r2SCAN predicts that the neutral point defect Sb_i in C1b MnPtSb (supercell size: 24 atoms) has a density of states within about 0.4 eV of the Fermi level of 0.258 states/eV per atom, a spin polarisation near the Fermi level of 27.22 %, a net spin moment of the cell of 35.08 μB and a largest spin moment on one atom of 4.195 μB. PBE gives Zn substituting for Si (next to 6 Si, 2 Ta, 1 Ti and 3 W) in TiW2TaSi4 (Pmm2) (12.5% Zn) a density of states within about 0.4 eV of the Fermi level of 0.517 states/eV per atom. WC predicts that the point defect Nb_Hf in HfNTi (Cmmm) (1 of 8 replaced) has a density of states within about 0.4 eV of the Fermi level of 0.473 states/eV per atom. PBEsol gives Mn2RuGe (F-43m) (remark: doubtful) a density of states within about 0.4 eV of the Fermi level of 0.503 states/eV per atom and a largest spin moment on one atom of 2.647 μB. PBE predicts that the point defect Nb_Mo in C2MoSi (P3m1) (Nb doping level: 5.56%) has a density of states within about 0.4 eV of the Fermi level of 0.336 states/eV per atom. PBEsol predicts that Hf3NbN4 (Pm-3m) has a density of states within about 0.4 eV of the Fermi level of 0.378 states/eV per atom and a highest zone-centre vibration of the computed cell of 531.8 cm⁻¹. PBEsol gives TaCo2Ag (P4/mmm) a density of states within about 0.4 eV of the Fermi level of 0.414 states/eV per atom. r2SCAN predicts that the neutral point defect Al_Ti in Al3Ti (Cmmm) (supercell size: 36 atoms) has a density of states within about 0.4 eV of the Fermi level of 0.499 states/eV per atom. PBEsol predicts that the neutral point defect Pt_Te in PtTe2 (P-3m1) (supercell size: 27 atoms) has a density of states within about 0.4 eV of the Fermi level of 0.363 states/eV per atom. r²SCAN+D3(BJ) gives the point defect Sb_Sn in CGe6Sn (P3m1) (1 of 4 replaced) a density of states within about 0.4 eV of the Fermi level of 0.102 states/eV per atom. PBE gives BaPd2PAs (P4mm) a density of states within about 0.4 eV of the Fermi level of 0.381 states/eV per atom. r²SCAN+rVV10 predicts that the neutral point defect Vac_Ti in SSeTi (P3m1) (supercell size: 27 atoms) has a density of states within about 0.4 eV of the Fermi level of 0.299 states/eV per atom. RPBE gives the neutral point defect Vac_Ti in rock salt CTi (Fm-3m) (supercell size: 32 atoms) a density of states within about 0.4 eV of the Fermi level of 0.249 states/eV per atom. PBEsol gives Al3CoRhRu (Amm2) a density of states within about 0.4 eV of the Fermi level of 0.343 states/eV per atom. PBE gives the neutral point defect Vac_Pb in PbSn (F-43m) (supercell size: 32 atoms) (remark: doubtful) a density of states within about 0.4 eV of the Fermi level of 0.463 states/eV per atom. PBEsol gives H substituting for O in CsOs2O6 (I41/amd) (1 in 24) (remark: doubtful: the average over energy may be far from the value at the Fermi level itself, and can even change the other way) a density of states within about 0.4 eV of the Fermi level of 0.543 states/eV per atom. PBEsol predicts that Be12Ti (C2/m) has a density of states within about 0.4 eV of the Fermi level of 0.212 states/eV per atom. r²SCAN+D3(BJ)+SOC predicts that LiInTe2 (P4/mmm) (remark: doubtful) has a density of states within about 0.4 eV of the Fermi level of 0.391 states/eV per atom. r2SCAN predicts that Nb substituting for Ta in a sheet of TaMoSe4 (16.7% Nb) (remark: doubtful) has a density of states within about 0.4 eV of the Fermi level of 0.461 states/eV per atom. PBEsol predicts that Co3NiSi8 (I4/mmm) has a density of states within about 0.4 eV of the Fermi level of 0.269 states/eV per atom. r²SCAN+rVV10 predicts that the point defect Co_Ir in Al2IrRhRu2Ti2 (I4mm) (1 of 4 replaced) (remark: doubtful) has a density of states within about 0.4 eV of the Fermi level of 0.250 states/eV per atom. PBEsol gives the neutral point defect Vac_Be in AlBe2GaIr4 (R-3m) (supercell size: 32 atoms) a density of states within about 0.4 eV of the Fermi level of 0.454 states/eV per atom. PBEsol predicts that Si3Sn (Cm) has a density of states within about 0.4 eV of the Fermi level of 0.068 states/eV per atom. optB88-vdW predicts that Mg substituting for Zn (next to 5 Pt and 1 Zn) in Pt3Zn3Ge2 (Pm) (8.33% Mg) has a density of states within about 0.4 eV of the Fermi level of 0.319 states/eV per atom.